First-principles data

Formula; Case; Theory; Remark; Isotropic ¹⁷⁷Hf hyperfine coupling a [MHz]; Axial ¹⁷⁷Hf hyperfine coupling b (A∥ = a + 2b) [MHz]
monoclinic hafnia; complex of an O-site vacancy and a W atom occupying a Hf lattice site, charge -1, spin 3/2, on the O site with 3 Hf at a mean 2.08 Å, about C1 symmetry, nucleus: Hf with 7 O at 2.05 to 2.25 Å, 3.31 Å from the atom with the most spin; r²SCAN on HSE06 geometries; "hardly checked against measurements for such a metal; the isotropic part lacks core polarization"; 4.90; -0.16